First-principles data

vdW-DF-C09 run on cubic MgTiNi₄ (space group F4̄3m, No. 216) finished: mean density of states in a window of roughly ±0.2 eV centred on EF = 0.704 states/eV per atom
OFR2 run on tetragonal Ag₂Cu₅Al (space group I4/mmm, No. 139) finished: mean density of states in a window of roughly ±0.2 eV centred on EF = 0.263 states/eV per atom
MS1 run on Au3Cu (space group Pm-3m), +1.2% shear strain between [110] and [001] (remark: doubtful: the k-mesh, or the interpolation on it, may be too coarse) finished: mean density of states in a window of roughly ±0.2 eV centred on EF = 0.297 states/eV per atom, average Fermi velocity = 8.176 10⁵ m/s
vdW-DF run on rhombohedral SrIrZn₂ (space group R3m, No. 160) finished: mean density of states in a window of roughly ±0.2 eV centred on EF = 0.451 states/eV per atom, average Fermi velocity = 4.581 10⁵ m/s, isotropically averaged Drude plasma energy = 4.079 eV, ħω_p,ab = 4.613 eV, Drude plasma energy ħω_p along the c axis = 2.713 eV, product of resistivity and electron mean free path, averaged over directions = 18.20 10⁻¹⁶ Ω m²